r2SCAN meta-GGA run on Li6LaAs3 in #166 finished: density = 3.89 g/cm³, energy above competing phases = 12 meV/atom, cohesive energy = 3.22 eV/atom
r2SCAN meta-GGA run on Li4Y3SbF16 in P-4 finished: density = 4.15 g/cm³, cohesive energy = 5.17 eV/atom
r2SCAN meta-GGA run on Ba2Ru2ZnSb4 in P4/nmm finished: density = 6.87 g/cm³, energy above competing phases = 94 meV/atom, cohesive energy = 3.75 eV/atom, states at Fermi level = 0.40 per eV per atom
r2SCAN meta-GGA run on Cu2RuO5 in #74 finished: density = 5.06 g/cm³, energy above competing phases = 100 meV/atom, cohesive energy = 4.29 eV/atom, states at Fermi level = 0.21 per eV per atom
r2SCAN meta-GGA run on Cr2PoTe2 in #15 finished: density = 7.11 g/cm³, energy above competing phases = 3 meV/atom, states at Fermi level = 0.26 per eV per atom
r2SCAN+rVV10 run on Cu2TiO3(SeO3) in #2 finished: density = 4.78 g/cm³, energy above competing phases = 101 meV/atom, cohesive energy = 4.79 eV/atom
r2SCAN meta-GGA run on YCu3O6 in #186 finished: density = 5.49 g/cm³, energy above competing phases = 50 meV/atom, cohesive energy = 4.73 eV/atom
DFT (PBEsol) run on NbMnBe2 in R-3m finished: density = 6.17 g/cm³, states at Fermi level = 0.56 per eV per atom
r2SCAN meta-GGA run on SiS2 (silicon(IV) sulfide) in #137 finished: density = 2.33 g/cm³, energy above competing phases = 75 meV/atom, cohesive energy = 4.21 eV/atom; vs experimental value: SiS2 (Ibam): cohesive energy = 4.21 eV per atom (heats of formation); SiS2 (orthorhombic, Ibam): density = 2.02 g/cm³
r2SCAN+rVV10 run on Y2Sc2ZrP3 in #11 finished: density = 4.49 g/cm³, energy above competing phases = 171 meV/atom, cohesive energy = 5.45 eV/atom, states at Fermi level = 0.58 per eV per atom
r2SCAN meta-GGA run on Cr2Ga3Si in #99 finished: density = 6.08 g/cm³, energy above competing phases = 82 meV/atom, cohesive energy = 3.43 eV/atom, states at Fermi level = 0.23 per eV per atom
r2SCAN meta-GGA run on SrAg5Bi3 in #1 finished: density = 8.86 g/cm³, energy above competing phases = 36 meV/atom, cohesive energy = 2.76 eV/atom, states at Fermi level = 0.20 per eV per atom
r2SCAN meta-GGA run on Mn4AlSnGe in I4/mmm finished: density = 6.64 g/cm³, energy above competing phases = 62 meV/atom, cohesive energy = 3.50 eV/atom, states at Fermi level = 0.38 per eV per atom
r2SCAN+U run on BaMnFe3ScO8 in #143 finished: density = 4.81 g/cm³, energy above competing phases = 32 meV/atom
r2SCAN+U run on CuFeScO4 in #10 finished: density = 4.79 g/cm³, energy above competing phases = 61 meV/atom
r2SCAN meta-GGA run on La2NbAg in #225 finished: density = 7.19 g/cm³, energy above competing phases = 370 meV/atom, cohesive energy = 4.06 eV/atom, states at Fermi level = 0.70 per eV per atom
r2SCAN meta-GGA run on LaPd2VO6 in #2 finished: density = 5.75 g/cm³, energy above competing phases = 119 meV/atom, cohesive energy = 5.47 eV/atom
r2SCAN+U+rVV10 run on FeTaO4 (iron orthotantalate) in #13 finished: density = 7.56 g/cm³, energy above competing phases = 70 meV/atom
r2SCAN+rVV10 run on MgPNS2 in P41 finished: density = 1.92 g/cm³, cohesive energy = 4.13 eV/atom
r2SCAN meta-GGA run on TiTa2VCr5 in #164 finished: density = 9.69 g/cm³, energy above competing phases = 39 meV/atom, cohesive energy = 4.74 eV/atom, states at Fermi level = 0.49 per eV per atom
r2SCAN meta-GGA run on Fe3Ga5O12 in P21 finished: density = 5.68 g/cm³, energy above competing phases = 25 meV/atom, cohesive energy = 5.03 eV/atom
r2SCAN+rVV10 run on BiCd3Br3 in Pm finished: density = 5.53 g/cm³, energy above competing phases = 102 meV/atom, cohesive energy = 2.14 eV/atom
r2SCAN+rVV10 run on ScMoSbO6 in #33 finished: density = 5.21 g/cm³, energy above competing phases = 70 meV/atom, cohesive energy = 5.74 eV/atom
r2SCAN meta-GGA run on NiSi (nickel monosilicide) in #12 finished: density = 6.08 g/cm³, energy above competing phases = 28 meV/atom, cohesive energy = 5.11 eV/atom, states at Fermi level = 0.29 per eV per atom; vs experimental value: NiSi (B31 (MnP type), Pnma): density = 5.86 g/cm³